Computed values

rVV10 run on C18H10F3NO6S4 (space group P-1) (remark: without LO-TO splitting) finished: maximum zone-center phonon frequency (no LO-TO splitting) = 3128 cm-1
HSE06 run on Al4As3Sb (space group R3m), -2% uniaxial strain along [0001] finished: calculated direct gap E_g,dir = 1.538 eV, hole effective mass (harmonic mean over directions) = 0.275 m0, strain energy per atom = 3.958 meV atom⁻¹, longitudinal stress in uniaxial tension (+) or compression (−) = -2.562 GPa
PET-OMat-S (machine-learned potential) run on Ca4Ir2NiPtN4 (space group Fmmm) finished: lowest optical-branch frequency at the BZ center (negative for an imaginary mode) = 62.96 cm-1
PBEsol run on MnCo2Pb (space group Fm-3m) finished: lattice parameter a = 6.003 angstrom, density ρ = 11.67 g/cc, mean distance to the closest neighbouring atom = 2.599 angstrom, shortest center-to-vertex distance in the Co coordination polyhedron = 2.599 angstrom, d_max from Co to its first coordination shell = 2.599 angstrom